Calculated properties

FeIr<sub>12</sub>Mn<sub>3</sub> (P4/mmm) was studied in r²SCAN, where its 3d-projected electron count per Mn site in the occupied bands equals 5.6, its centroid of the occupied Mn 3d PDOS (E<sub>F</sub> = 0) equals -2.87 eV, its 3d-projected electron count per Fe site in the occupied bands equals 6.5, its centroid of the occupied Fe 3d PDOS (E<sub>F</sub> = 0) equals -3.53 eV, its 5d-projected electron count per Ir site in the occupied bands equals 7.9 and its centroid of the occupied Ir 5d PDOS (E<sub>F</sub> = 0) equals -3.51 eV. CaAu11Ga (C2/m) was studied in r²SCAN, where its 5d-projected electron count per Au site in the occupied bands equals 9.8, its centroid of the occupied Au 5d PDOS (E<sub>F</sub> = 0) equals -4.47 eV, its 4s-projected electron count per Ga site in the occupied bands equals 1.4, its centroid of the occupied Ga 4s PDOS (E<sub>F</sub> = 0) equals -7.25 eV, its 4p-projected electron count per Ga site in the occupied bands equals 2.6 and its centroid of the occupied Ga 4p PDOS (E<sub>F</sub> = 0) equals -4.36 eV. Within r2SCAN+rVV10, FNbO<sub>3</sub>Tl<sub>2</sub> (I4mm) is found to have a 6s-projected electron count per Tl site in the occupied bands of 1.8, an occupied Tl 6s band center relative to the valence band maximum of -2.87 eV, a 6p-projected electron count per Tl site in the occupied bands of 0.6, an occupied Tl 6p band center relative to the valence band maximum of -3.37 eV, a 4d-projected electron count per Nb site in the occupied bands of 2.5 and an occupied Nb 4d band center relative to the valence band maximum of -3.96 eV. AuCuNiZn (Pmmm) was studied in r²SCAN, where its 3d-projected electron count per Ni site in the occupied bands equals 9.0, its centroid of the occupied Ni 3d PDOS (E<sub>F</sub> = 0) equals -1.35 eV, its 3d-projected electron count per Cu site in the occupied bands equals 9.8, its centroid of the occupied Cu 3d PDOS (E<sub>F</sub> = 0) equals -2.89 eV, its 5d-projected electron count per Au site in the occupied bands equals 9.7 and its centroid of the occupied Au 5d PDOS (E<sub>F</sub> = 0) equals -5.31 eV. Ir<sub>2</sub>RhSc<sub>3</sub>Sn<sub>3</sub> (P-62m) was studied in r²SCAN, where its 3d-projected electron count per Sc site in the occupied bands equals 1.8, its centroid of the occupied Sc 3d PDOS (E<sub>F</sub> = 0) equals -2.16 eV, its 4d-projected electron count per Rh site in the occupied bands equals 8.5, its centroid of the occupied Rh 4d PDOS (E<sub>F</sub> = 0) equals -2.67 eV, its 5d-projected electron count per Ir site in the occupied bands equals 8.1 and its centroid of the occupied Ir 5d PDOS (E<sub>F</sub> = 0) equals -2.48 eV. Within r²SCAN, In<sub>3</sub>Pd<sub>2</sub>PtY<sub>3</sub> (P-62m) is found to have a 4d-projected electron count per Y site in the occupied bands of 2.0, a centroid of the occupied Y 4d PDOS (E<sub>F</sub> = 0) of -2.28 eV, a 4d-projected electron count per Pd site in the occupied bands of 9.3, a centroid of the occupied Pd 4d PDOS (E<sub>F</sub> = 0) of -3.31 eV, a 5d-projected electron count per Pt site in the occupied bands of 9.0 and a centroid of the occupied Pt 5d PDOS (E<sub>F</sub> = 0) of -3.38 eV. Within r²SCAN, Ag6In2Sn (P-1) is found to have a 5s-projected electron count per Sn site in the occupied bands of 1.6, a centroid of the occupied Sn 5s PDOS (E<sub>F</sub> = 0) of -7.35 eV, a 5p-projected electron count per Sn site in the occupied bands of 3.0 and a centroid of the occupied Sn 5p PDOS (E<sub>F</sub> = 0) of -3.53 eV. Within r²SCAN, Ir<sub>12</sub>La<sub>2</sub>P<sub>7</sub> (P-6) is found to have a 5d-projected electron count per La site in the occupied bands of 2.4, a centroid of the occupied La 5d PDOS (E<sub>F</sub> = 0) of -3.99 eV, a 4f-projected electron count per La site in the occupied bands of 0.3, a centroid of the occupied La 4f PDOS (E<sub>F</sub> = 0) of -2.61 eV, a 5d-projected electron count per Ir site in the occupied bands of 7.9 and a centroid of the occupied Ir 5d PDOS (E<sub>F</sub> = 0) of -3.72 eV. Within r²SCAN, IrNiRh<sub>2</sub> (Pmmm) is found to have a 3d-projected electron count per Ni site in the occupied bands of 8.7, a centroid of the occupied Ni 3d PDOS (E<sub>F</sub> = 0) of -2.09 eV, a 4d-projected electron count per Rh site in the occupied bands of 8.2, a centroid of the occupied Rh 4d PDOS (E<sub>F</sub> = 0) of -3.24 eV, a 5d-projected electron count per Ir site in the occupied bands of 7.8 and a centroid of the occupied Ir 5d PDOS (E<sub>F</sub> = 0) of -3.85 eV. Within r2SCAN+rVV10, Au<sub>2</sub>NpRb<sub>2</sub>Te<sub>4</sub> (C2/m) is found to have a 4p-projected electron count per Rb site in the occupied bands of 6.0, a centroid of the occupied Rb 4p PDOS (E<sub>F</sub> = 0) of -11.37 eV, a 5d-projected electron count per Au site in the occupied bands of 9.7, a centroid of the occupied Au 5d PDOS (E<sub>F</sub> = 0) of -4.14 eV, a 6d-projected electron count per Np site in the occupied bands of 2.4 and a 5f-projected electron count per Np site in the occupied bands of 4.1. Within r²SCAN, GaHfTa (Ima2) is found to have a 5d-projected electron count per Hf site in the occupied bands of 3.0, a centroid of the occupied Hf 5d PDOS (E<sub>F</sub> = 0) of -1.77 eV, a 5d-projected electron count per Ta site in the occupied bands of 3.9, a centroid of the occupied Ta 5d PDOS (E<sub>F</sub> = 0) of -1.67 eV, a 4s-projected electron count per Ga site in the occupied bands of 1.0 and a centroid of the occupied Ga 4s PDOS (E<sub>F</sub> = 0) of -7.09 eV. Bi<sub>2</sub>CoO<sub>8</sub>Sb (Cmmm) was studied in r2SCAN+U, where its 6s-projected electron count per Bi site in the occupied bands equals 1.3, its centroid of the occupied Bi 6s PDOS (E<sub>F</sub> = 0) equals -9.91 eV, its 6p-projected electron count per Bi site in the occupied bands equals 1.1, its centroid of the occupied Bi 6p PDOS (E<sub>F</sub> = 0) equals -5.66 eV, its 3d-projected electron count per Co site in the occupied bands equals 7.1 and its centroid of the occupied Co 3d PDOS (E<sub>F</sub> = 0) equals -3.51 eV. Ca<sub>2</sub>In<sub>6</sub>Sn (P-3m1) was studied in r²SCAN, where its 5p-projected electron count per Sn site in the occupied bands equals 2.8 and its centroid of the occupied Sn 5p PDOS (E<sub>F</sub> = 0) equals -3.33 eV. Within r2SCAN+rVV10, HgTe<sub>8</sub>V<sub>4</sub> (F-43m) is found to have a 5p-projected electron count per Te site in the occupied bands of 4.4 and a centroid of the occupied Te 5p PDOS (E<sub>F</sub> = 0) of -3.02 eV. Within r²SCAN, La8Au2In (C2/m) is found to have a 5s-projected electron count per In site in the occupied bands of 1.2, a centroid of the occupied In 5s PDOS (E<sub>F</sub> = 0) of -5.23 eV, a 5p-projected electron count per In site in the occupied bands of 2.2 and a centroid of the occupied In 5p PDOS (E<sub>F</sub> = 0) of -1.28 eV. Within r2SCAN+rVV10, C<sub>6</sub>H<sub>14</sub>Cl<sub>2</sub>N<sub>2</sub>O<sub>2</sub>Pt (Pc) is found to have a 2p-projected electron count per C site in the occupied bands of 3.0, an occupied C 2p band center relative to the valence band maximum of -4.98 eV, a 2p-projected electron count per O site in the occupied bands of 4.5, an occupied O 2p band center relative to the valence band maximum of -5.14 eV, a 3p-projected electron count per Cl site in the occupied bands of 5.5 and an occupied Cl 3p band center relative to the valence band maximum of -2.29 eV.